Simulation summary

r²SCAN+rVV10 gives the reaction Hf(MeCp)2Me2 → Hf(MeCp)2Me* + Me* (Hf(MeCp)2Me2 = dimethylbis(methylcyclopentadienyl)hafnium) on clean Cu(111) surface (1.48 nm² supercell) a Bader partial charge on the reacting Cu atom in the transition-state structure of 0.00 e, a Bader partial charge on the reacting Hf atom in the transition-state structure of 2.08 e and a Bader partial charge on the reacting C atom in the transition-state structure of -0.39 e.